Calculated properties

Compound, Space group, Theory, BSE absorption cross-section at the first C K-edge peak [Mb]
Sr2O(CN2), Ibam, the Bethe-Salpeter equation for an X-ray absorption spectrum (on r2SCAN's bands), 12.5